Within EV93, the (1 1 0) surface plane of NiVO₄ [C2/c] (4.5 Å thick film) is found to have a largest spin moment on one atom of 0.738 μB. Within LDA, HoOH [F4̄3m] is found to have a largest spin moment on one atom of 3.963 μB. Pt substituting for Be in wurtzite BeO [P63mc] (1 in 18) was studied in HSE06 (remark: doubtful: two programs disagree under PBEsol), where its largest spin moment on one atom equals 1.313 μB. Within WC, the (100) surface of Mn2Sn3O8 [C2/m] (10.0 Å film) is found to have a largest spin moment on one atom of 4.600 μB. A thin film exposing the (100) face of Na₃CrO₄ (approximately 10 Å thick, indexed in the ordered unit cell, with S on the outermost O sites) was studied in r²SCAN, where its largest spin moment on one atom equals 1.117 μB. A sheet of VSnS4 [P2/c] (2 layers) was studied in r2SCAN+D3(BJ), where its largest spin moment on one atom equals 1.142 μB. Re substituting for Sr in infinite-layer SrCuO2 [P4/mmm] (1 in 8) was studied in HSE06 (remark: doubtful: differences from other cells or methods may come from unequal k-meshes, smearings or other settings), where its largest spin moment on one atom equals 1.411 μB. Within r²SCAN, Rb3IrO4 [I4/mmm] is found to have a largest spin moment on one atom of 0.784 μB. A 2D sheet of MnCr₂O₈ [P3̄] (layer count 2) was studied in LDA, where its largest spin moment on one atom equals 2.665 μB. Within r2SCAN+SOC, RbErO2 [R-3m] is found to have a largest spin moment on one atom of 2.833 μB. chromium selenide bromide [P3m1] was studied in optB86b-vdW+U, where its largest spin moment on one atom equals 3.407 μB. The (0 1 0) surface plane of La₃Mn₂N₅ [Immm] (5.6 Å thick film) was studied in HSE12s (remark: not the ground state), where its largest spin moment on one atom equals 3.304 μB. MnZnCr₃AlSe₈ [R3m] was studied in GGA-PBEsol, where its largest spin moment on one atom equals 3.980 μB and its energy of mixing from Mn2Cr3AlSe8 and Zn2Cr3AlSe8 in the R-3m structure equals -0.732 meV/atom. The (11-20) surface of PbMn2Cl6 [P-31m] (9.7 Å film) was studied in r2SCAN+rVV10, where its largest spin moment on one atom equals 4.574 μB. Within optPBE-vdW, YScCuS₂Te₂O₁₄ [P1] is found to have a largest spin moment on one atom of 0.610 μB. The (1 1 0) surface plane of nickel(II) molybdate [Cmcm] (9.4 Å thick film) was studied in optB88-vdW, where its largest spin moment on one atom equals 1.635 μB.